First-principles data

melonite (NiTe2), (10-10)-oriented surface, thickness t = 10.0 Å
functional: SevenNet-l3i5 (machine-learned potential)
surface energy σ: 0.33 J/m²

PtSn4-type Sn4Ir(110) surface, thickness t = 8.4 Å
functional: PBE
surface energy σ: 0.71 J/m²

Ba2Ni5Ge4 (C2/m), (100) surface, 10.8 Å film
functional: PET-OMAD-S (machine-learned potential)
surface energy σ: 1.04 J/m²

NbTa2Ge3Si3(001) surface (C2, #5), thickness t = 20.1 Å
functional: MACE-MPA-0 (machine-learned potential)
surface energy σ: 1.58 J/m²

MoGeSi (I4mm), (110) surface, 9.2 Å film
functional: PBE
remark: doubtful: it includes the strain energy of another functional's geometry
surface energy σ: 1.89 J/m²

Al2CuAg(11-20) surface (R3m, #160), thickness t = 7.2 Å
functional: r²SCAN
remark: doubtful: it includes the strain energy of another functional's geometry
surface energy σ: 1.12 J/m²

Ti3CN2(10-10) surface (P-3m1, #164), thickness t = 10.5 Å
functional: PBE
surface energy σ: 2.96 J/m²

Zn2SSe (Pmc21), (010) surface, 13.4 Å film
functional: SevenNet-l3i5+D3(BJ) (machine-learned potential)
surface energy σ: 0.56 J/m²

hexagonal La2O3 (P-3m1), (0001) surface, 18.1 Å film
functional: LDA (VWN)
remark: doubtful: it includes the strain energy of another functional's geometry
surface energy σ: 0.95 J/m²

InAl2AsBi2 (Cm), (010) surface, 8.9 Å film
functional: LAK
remark: doubtful: it includes the strain energy of another functional's geometry
surface energy σ: 0.41 J/m²

beta-W(111) surface, thickness t = 6.9 Å
functional: PBEsol
surface energy σ: 3.87 J/m²
measured: W (Im-3m): mean surface energy 2.9 J/m² (crystal-vapour)

InGa2SbAs2 (P3m1), (11-20) surface, 8.4 Å film
functional: LDA
surface energy σ: 0.63 J/m²